Simulation summary

With r2SCAN meta-GGA, we obtain for Nb2PtBe2 in P4/mbm a mean Bader basin volume (Nb) of 14.7 Å³, a mean Bader basin volume (Pt) of 26.5 Å³ and a mean Bader basin volume (Be) of 4.5 Å³.